Calculated properties

Within HSE06, NbWSi [Fmmm] is found to have an electronic DOS in a window of about ±0.2 eV centered on the Fermi energy of 0.562 states/eV per atom.
MnFe2Al [Fm-3m] was studied in PBEsol (remark: not the ground state), where its electronic DOS in a window of about ±0.2 eV centered on the Fermi energy equals 0.505 states/eV per atom, its average Fermi velocity equals 1.124 10⁵ m/s, its electron spin polarization in an energy window around E_F equals 78.82 % and its highest spin moment of any atom equals 2.191 μB.
Mg3RhGa2 [Immm, no. 71] was studied in PBEsol, where its electronic DOS in a window of about ±0.2 eV centered on the Fermi energy equals 0.465 states/eV per atom.
Within LDA+SOC, NbNi2 [Immm, no. 71] is found to have an electronic DOS in a window of about ±0.2 eV centered on the Fermi energy of 0.736 states/eV per atom and an average Fermi velocity of 3.586 10⁵ m/s.
LiSe [Immm] was studied in mBEEF, where its electronic DOS in a window of about ±0.2 eV centered on the Fermi energy equals 0.256 states/eV per atom and its average Fermi velocity equals 8.351 10⁵ m/s.
Within HISS, ZrNiCuZn [F-43m, no. 216] is found to have an electronic DOS in a window of about ±0.2 eV centered on the Fermi energy of 0.618 states/eV per atom and an average Fermi velocity of 4.415 10⁵ m/s.
Ge3Pb3C2 [Pmm2] was studied in LDA, where its electronic DOS in a window of about ±0.2 eV centered on the Fermi energy equals 0.281 states/eV per atom.
Within PBEsol, fcc gold (+1% uniaxial strain parallel to [110]) is found to have an electronic DOS in a window of about ±0.2 eV centered on the Fermi energy of 0.285 states/eV per atom, an average Fermi velocity of 13.34 10⁵ m/s, a free-carrier plasma energy averaged over all directions of 8.922 eV, an orientation-averaged ρλ product of 8.377 10⁻¹⁶ Ω m², a strain energy of 0.300 meV per atom and an applied uniaxial stress (σ > 0 for tension) of 0.653 GPa. Measurements on unstrained Au (Fm-3m) find a plasma energy of 8.6 eV (Drude model).
Y2AgSi [Fm-3m] was studied in LDA+SOC, where its electronic DOS in a window of about ±0.2 eV centered on the Fermi energy equals 0.874 states/eV per atom and its average Fermi velocity equals 2.598 10⁵ m/s.
Na2Fe2OS2 [I4/mmm, no. 139] was studied in WC, where its electronic DOS in a window of about ±0.2 eV centered on the Fermi energy equals 0.550 states/eV per atom, its electron spin polarization in an energy window around E_F equals -55.70 % and its highest spin moment of any atom equals 3.433 μB.
Within HSE03, RhNi2Al3 [P-3m1, no. 164] is found to have an electronic DOS in a window of about ±0.2 eV centered on the Fermi energy of 0.440 states/eV per atom.
Y2TiRh3 [P4/mmm] (on the lattice of Sc2TiRh3) was studied in r2SCAN+SOC, where its electronic DOS in a window of about ±0.2 eV centered on the Fermi energy equals 0.660 states/eV per atom.
TiPtZn [P4/nmm] was studied in HSE06, where its electronic DOS in a window of about ±0.2 eV centered on the Fermi energy equals 0.353 states/eV per atom.
ZrTa2Ru3 [P4/mmm] was studied in HSE12s, where its electronic DOS in a window of about ±0.2 eV centered on the Fermi energy equals 0.635 states/eV per atom.
Nb4N5 [I4/m, no. 87] ((001) biaxial strain, ε = +1.6%) was studied in LDA, where its electronic DOS in a window of about ±0.2 eV centered on the Fermi energy equals 0.254 states/eV per atom.
Within MS1, Ta3Cr [P4/mmm, no. 123] ((100) biaxial strain, ε = +1%) is found to have an electronic DOS in a window of about ±0.2 eV centered on the Fermi energy of 1.127 states/eV per atom, an average Fermi velocity of 4.474 10⁵ m/s, a strain energy of 2.329 meV per atom and a mean in-plane stress (negative in compression) of 2.405 GPa.